Calculated properties

formula	space group	system	theory	remark	result	measured
Zn2CdSnO4	P4mm	-	GGA-PBE	-	formation energy -0.98 eV atom⁻¹	-
C4HfMoTi2	C2/m	+1.2% uniaxial strain along [010]	rSCAN	-	mean density of states in a window of roughly ±0.2 eV centred on E_F 0.316 states/eV per atom	-
NiGe2	Cmce	-2% biaxial strain in the (001) plane	r²SCAN	doubtful	strain energy per atom 9.405 meV per atom	-
CaScFe4	F-43m	-	MACE-MPA-0 (machine-learned potential)	without LO-TO splitting	highest optical phonon frequency at Γ 225 cm⁻¹	-
Co7Ge6Sc4	Im-3m	-0.8% uniaxial strain along [111]	DFT-LDA	-	volume 13.2 A^3/atom	-
W2Te3S	-	sheet, +3% biaxial strain in its plane	Stillinger-Weber (force field)	-	strain energy per atom 19.86 meV per atom; avg. in-plane σ_2D (tension > 0) 2.879 N/m	-
Bi2O2S	R-3m	-	r2SCAN+D4	-	calculated E_g (direct) 1.960 eV	-
N3NbTi2	Fmmm	-	DFT-LDA	-	mean density of states in a window of roughly ±0.4 eV centred on E_F 0.419 states/eV per atom	-
cuprite-type silver oxide	-	-	DFT-LDA	-	ρ 7.720 g/cm³; average nearest-neighbor distance 2.008 angstrom; lattice constant a 4.637 angstrom; average of the 2 shortest interatomic distances from the Ag site 2.008 angstrom	density 7.22 g/cm³ (cubic, 298 K), a = 4.7 Å (diffraction)
GeN4SiSn	Pm	-	PET-OMAD-S (machine-learned potential)	-	lowest zone-centre optic mode frequency (negative when imaginary) 76.33 cm⁻¹	-
cubic GaMn3	Fm-3m	+4.5% uniaxial strain along [110]	GGA-PBEsol	-	volume 11.8 A^3/atom	-
B2CS	P3m1	-	rev-vdW-DF2	-	formation energy -0.11 eV atom⁻¹	-